r2SCAN on r2SCAN+rVV10 geometries run on freestanding (111)-oriented HfO2 thin film 5 cation layers thick, cut from the ferroelectric orthorhombic Pca2_1 phase, polar axis c, with 1 × (O²⁻ added on the positive face and O²⁻ taken off on the negative face) per 45 Å² cell (remark: not checked against measurements; includes the effect of the field from its faces' net charge) finished: surface excess energy per unit area relative to the parent crystal, averaged over both sides = 1.626 J m⁻², energy with respect to the bulk monoclinic (P21/c) phase = 517.6 meV per cation, ΔE per added surface charge pair vs. the bare slab (ΔE < 0 is favorable) = 0.698 eV
r2SCAN+rVV10 run on a free-standing (101) film of 5 cation layers cut from polar orthorhombic (Pca21) Hf0.5Zr0.5O2, polar axis c, Hf and Zr in alternate planes, bare (remark: not checked against measurements; includes the effect of the field from its faces' net charge; it may have no barrier to the lower form; only metastable) finished: surface excess energy per unit area relative to the parent crystal, averaged over both sides = 2.115 J m⁻², energy with respect to the bulk monoclinic (P21/c) phase = 1010.1 meV per cation, excess energy over the most stable geometry identified for the same slab = 25 meV per cation
HSE06 on r2SCAN+rVV10 geometries run on freestanding (112)-oriented tetragonal ZrO2 (P42/nmc) thin film with a thickness of 8 cation layers, indices referred to a 3.6 × 3.6 × 5.2 Å cell, in-plane lattice parameters optimized, as-cut areas used, clean surfaces (remark: not checked against measurements; the film left that phase as it relaxed, and what it became depends on the search) finished: surface excess energy per unit area relative to the parent crystal, averaged over both sides = 1.140 J m⁻², energy with respect to the bulk monoclinic (P21/c) phase = 424.3 meV per cation, vacuum-level difference ΔE_vac between the two sides (absolute value) = 0.00 eV
one-shot HSE06 on r2SCAN+rVV10 orbitals and geometries run on wurtzite ZnO (0001) slab model (space group P63mc, 3 cation layers, no substrate), bare, faces named by its polarization as cut (remark: not checked against measurements; the film left that phase as it relaxed, and what it became depends on the search) finished: surface excess energy per unit area relative to the parent crystal, averaged over both sides = 0.914 J m⁻², ΔE vs. bulk WZ (P63mc) = 343.7 meV per cation